Computed values

## CdPbSe2 (space group R-3m, No. 166)
DFT (PBE) results
mean electron mass: 0.20 electron masses

## ScInAlN3 (space group P3m1, No. 156)
LAK results
mean electron mass: 0.61 electron masses

## ordered Sc0.25In0.25Al0.5N (space group P3m1, No. 156), (11-20) plane strained biaxially by -2.25%, remaining dimensions unchanged
rSCAN results
mean electron mass: 0.33 electron masses

## SrGa2HfO6 (space group Imm2, No. 44)
DFT (PBE) results
mean electron mass: 0.49 electron masses

## ordered W0.5Mo0.5SeTe (space group P-6m2, No. 187)
rev-vdW-DF2 results
remark: doubtful
mean electron mass: 0.47 electron masses

## orthorhombic silicon(IV) selenide, -1.5% (100) biaxial strain
rev-vdW-DF2 results
mean electron mass: 0.55 electron masses

## monoclinic zirconium oxide, +3% (001) biaxial strain
DFT-LDA results
remark: doubtful
mean electron mass: 1.52 electron masses

## Ba2PbSnF8 (space group P4mm, No. 99)
PBE+D3(BJ) results
mean electron mass: 0.64 electron masses

## Bi2Te3 (bismuth(III) telluride) (space group R-3m, No. 166)
revPBE+D3(BJ) results
remark: doubtful: the gap is so narrow that the bands may be inverted
mean electron mass: 0.08 electron masses
expt.: electron mass = 0.58 m_e (tetradymite, density-of-states)

## ScSi2NbO8 (space group I-4m2, No. 119)
r2SCAN meta-GGA results
mean electron mass: 2.10 electron masses

## ordered Cs0.5Na0.5F (space group P4/mmm, No. 123)
PBE+D3 results
mean electron mass: 0.53 electron masses

## ZnSiO3 (zinc metasilicate) (space group Cm, No. 8), -1% (001) biaxial strain
PBE+D4 results
mean electron mass: 0.32 electron masses

## ordered In0.75Ga0.25P (space group P-43m, No. 215), -3% (001) biaxial strain
GLLB-SC results
remark: doubtful
mean electron mass: 0.11 electron masses

## ordered ZnS0.5Se0.5 (space group P3m1, No. 156)
DFT (PBEsol) results
mean electron mass: 0.13 electron masses

## ordered Sn0.375Si0.625 (space group P-43m, No. 215), at 2 GPa
r2SCAN meta-GGA results
remark: doubtful
mean electron mass: 0.30 electron masses

## InB5N6 (space group Amm2, No. 38)
revPBE results
remark: doubtful
mean electron mass: 1.11 electron masses

## rock-salt silver(I) bromide (space group Fm-3m, No. 225)
r2SCAN+D3(BJ) results
mean electron mass: 0.22 electron masses
expt.: electron mass = 0.289 m_e (polaron mass, cyclotron resonance)

## LaYNb2O8 (space group I-4, No. 82), constrained to the LaScNb2O8 lattice
RPBE results
mean electron mass: 3.40 electron masses

## GaAlAsP (space group Pm), -4.5% uniaxial strain along [010]
DFT (PBE) results
mean electron mass: 0.31 electron masses

## AlYO3 (space group P3m1, No. 156)
MS2 results
mean electron mass: 0.38 electron masses

## ordered YSc0.5In0.5N2 (space group P4mm, No. 99)
DFT (PBEsol) results
mean electron mass: 0.21 electron masses

## LiAlS2 (space group P3m1)
mBJ results
mean electron mass: 0.34 electron masses

## B6P5N (space group Cm, No. 8)
r2SCAN+rVV10 results
remark: doubtful
mean electron mass: 0.38 electron masses

## LaYGa2O6 (space group P4/mmm)
RPBE results
mean electron mass: 0.63 electron masses